Cs3Mo2Br9 (space group P6_3/mmc, hexagonal) by r2SCAN+U+rVV10 => calculated Kane energy of the transition across the least direct gap 0.00 eV, calculated height of the onset of absorption above the band gap 0.25 eV
YInN2 (space group Pna2_1, orthorhombic) by DFT (r2SCAN) => calculated Kane energy of the transition across the least direct gap 0.11 eV
KGa3 (space group I-4m2, tetragonal) by r2SCAN+rVV10 => calculated Kane energy of the transition across the least direct gap 0.23 eV
Cs2BeO2 (space group P2_1/c, monoclinic) by r2SCAN+rVV10 => calculated Kane energy of the transition across the least direct gap 0.00 eV
Mg2HgCdSe4 (space group I-42m, tetragonal) by r2SCAN+rVV10 => calculated Kane energy of the transition across the least direct gap 6.38 eV
AgNpSe2 (space group P2_1/c, monoclinic) by DFT (r2SCAN) => calculated Kane energy of the transition across the least direct gap 0.01 eV
Cd5TeS4 (space group I-4, tetragonal) by DFT (r2SCAN) => calculated Kane energy of the transition across the least direct gap 6.02 eV
InO(OH) (space group Pmn2_1, orthorhombic) by DFT (r2SCAN) => calculated Kane energy of the transition across the least direct gap 1.19 eV